Calculated properties

tetragonal ordered Mg0.75Zn0.25O in P4/nmm, (100) face, 7.5 Å slab by HISS => EA 2.40 eV
trigonal Ru2BiO6 in P-31m, neutral interstitial bismuth, 27-atom cell, chemical potentials of the pure elements by TPSS (remark: doubtful: it includes the strain energy of another functional's geometry) => E_f 1.19 eV